[r2SCAN+rVV10] amorphous LaAlO3, reaction Al-O + H2S → Al-SH + H-O of one molecule with one Al-O bond, at one 1.73 Å bond picked for a low transition state, with the attacked Al bonded to 4 O, and the leaving O to 2 Al and 1 La at angles of 114° and 138° to the bond, at the transition state (remark: a learned potential made the glass; other bonds change too; the attacked bond doesn't fully break): Bader charge on the attacked Al atom = 2.49 e, partial charge (Bader) on the leaving O = -1.61 e, Bader effective charge of the S atom originating from the molecule = -0.10 e, AIM charge on the hydrogen atom being transferred = 0.09 e
[r2SCAN+rVV10] Al2SiO5 with an amorphous structure, reaction Al-O + HBr → Al-Br + H-O of one molecule with one Al-O bond, in the reaction product formed at one typical 1.91 Å bond, where the attacked Al had 6 O ligands and the departing O bound 3 Al at 95° and 164° to that bond (remark: a learned potential made the glass; other bonds change too; the molecule falls apart with no barrier): Bader charge on the attacked Al atom = 2.51 e, partial charge (Bader) on the leaving O = -1.49 e, Bader effective charge of the Br atom originating from the molecule = -0.78 e, AIM charge on the hydrogen atom being transferred = 0.62 e
[r2SCAN+rVV10] MgAl2O4 with an amorphous structure, reaction Al-O + HF → Al-F + H-O of one molecule with one Al-O bond, final state, representative 1.73 Å Al–O bond, attacked Al with 4 O neighbours, leaving O with 2 Al + 2 Mg neighbours at 118°, 127°, 130° to the bond (remark: a learned potential made the glass; other bonds change too; the molecule falls apart with no barrier; the attacked bond doesn't fully break): Bader charge on the attacked Al atom = 2.51 e, partial charge (Bader) on the leaving O = -1.51 e, Bader effective charge of the F atom originating from the molecule = -0.90 e, AIM charge on the hydrogen atom being transferred = 0.60 e